ordered MgBr0.5I1.5 (Pm), two-dimensional (2D) nanosheet, 3L
functional: HSE06+D3
IP: 7.0 eV

TaOsSb (F-43m), (110) surface, 8.7 Å film
functional: HSEsol
IP: 4.5 eV

(010)-oriented ordered In0.2Ga0.2Al0.6Sb surface (Cm), slab thickness = 8.8 Å
functional: PBEsol
IP: 4.8 eV

GaAl2PAs2 (Immm), (100) surface, 3.6 Å film
functional: vdW-DF3-opt2
IP: 5.1 eV

WSTe (R3m), two-dimensional (2D) nanosheet, 4L
functional: r2SCAN+rVV10+SOC
remark: doubtful
IP: 3.6 eV

MgCd3Se3Te (P3m1), (11-20) surface, 6.5 Å film
functional: PBEsol
IP: 5.7 eV

(100)-oriented IrBiSe surface (P21/c), slab thickness = 12.7 Å
functional: HSE06
remark: doubtful: this k-mesh is coarse for a metal
IP: 4.7 eV

(11-20)-oriented CsAcS2 surface (R3m), slab thickness = 8.8 Å
functional: HSE06
IP: 4.6 eV

(100)-oriented aluminum sulfide surface (C2/m), slab thickness = 14.9 Å
functional: LDA
IP: 6.3 eV

SrMg2As2 (P-3m1), (11-20) surface, 13.2 Å film
functional: vdW-DF-cx
IP: 4.1 eV

IrSF, substitutional Ni impurity at the Ir site (NiIr) in a sheet, 1-in-12 replacement
functional: HSE12s
remark: doubtful
IP: 6.1 eV

halite (sodium chloride), (001) surface plane, slab thickness = 5.6 Å
functional: HSE06@PBE
IP: 7.9 eV
observed: NaCl (Fm-3m): ionisation energy = 8.54 eV (photoelectric threshold)

(010)-oriented CuSnSbSe3 surface (P21/m), slab thickness = 6.0 Å
functional: r2SCAN
IP: 5.0 eV

(10-10)-oriented CoSnF6 surface (R-3), slab thickness = 6.0 Å
functional: WC
IP: 6.8 eV

ordered WSe0.5Te1.5 (P21/m), two-dimensional (2D) nanosheet, layer count 1
functional: HSE12s
remark: doubtful
IP: 5.2 eV

MgZn2N2 (P-3m1), (10-11) surface, 12.8 Å film
functional: HSE06
IP: 4.3 eV

BaVF6 (R-3), (11-20) surface, 3.7 Å film
functional: r2SCAN+SOC
IP: 6.2 eV

RbBS2, thin (11-20)-oriented layer, thickness ≈ 8 Å, Cs substituted for the outermost Rb
functional: HSE06
IP: 4.5 eV

(001)-oriented CuGaOS surface (P21/c), slab thickness = 5.9 Å
functional: r2SCAN
IP: 6.0 eV

(11-20)-oriented ordered Ga0.5Al0.5As0.5Sb0.5 surface (R3m), slab thickness = 4.2 Å
functional: HSE06
IP: 5.6 eV

AlAsSiS, Ga substituting for Al in a sheet, 1 in 12
functional: HSE12s
remark: doubtful
IP: 6.4 eV

(100)-oriented ordered Mg0.4Cd0.6S0.6Se0.4 surface (Imm2), slab thickness = 4.2 Å
functional: AM05
IP: 5.8 eV

ordered Zr0.75Ti0.25S2 (R-3m), two-dimensional (2D) nanosheet, 3L
functional: rVV10
IP: 6.4 eV

(100)-oriented Ga4AlN3P2 surface (C2), slab thickness = 15.4 Å
functional: PBEsol+D3
IP: 5.4 eV

(001)-oriented RbBS3 surface (P21/c), slab thickness = 5.6 Å
functional: HSE06
IP: 5.3 eV

(001)-oriented YLF surface (I41/a), slab thickness = 10.7 Å
functional: PBEsol
IP: 8.8 eV

(010)-oriented ordered In0.6Ga0.4P0.4As0.6 surface (Cm), slab thickness = 4.1 Å
functional: PBEsol
IP: 5.3 eV

(010)-oriented ordered Mg0.2Hg0.8Te surface (R3m), slab thickness = 6.9 Å
functional: r2SCAN
remark: doubtful: the cell's symmetry or starting geometry may have kept it from a lower structure
IP: 5.2 eV

(010)-oriented RbLiCdS2 surface (C2/m), slab thickness = 4.2 Å
functional: HISS
IP: 5.7 eV

MgSnFeF6 (C2), (100) surface, 10.5 Å film
functional: HSE12s
IP: 6.3 eV

Sr2ScO3Cl (P4/nmm), (100) surface, 8.1 Å film
functional: HSE06
IP: 5.8 eV

Pd2GeO6, substitutional As impurity at the O site (AsO) (next to 2 Ge and 1 Pd) in a sheet, 1-in-30 replacement
functional: PBEsol
remark: doubtful
IP: 6.9 eV